Computed values

orthorhombic CaIrCoSi$_2$ in F222, F222-type ordering; DFT (r2SCAN); density 7.294 g/cm³; mean distance to the nearest neighbour 2.452 Å; lattice constant a 5.624 Å; lattice constant b 9.950 Å; lattice constant c 16.96 Å
H8Fe3P2O12 in P21/c; CHGNet 0.3.0 (machine-learned potential); lowest optical phonon at the zone centre (negative if imaginary) 57.46 cm⁻¹
cubic Co3SmB in No. 221, on the lattice of SmRh3B; PBEsol+SOC; net magnetic moment 1.2 μB per atom
CuH in P63mc, +2.4% biaxial strain in the (0001) plane; DFT-PBEsol; hole mass (harmonic mean over directions) 0.431 m_e; energy relative to the unstrained cell 3.611 meV/atom; mean in-plane stress, positive in tension 3.161 GPa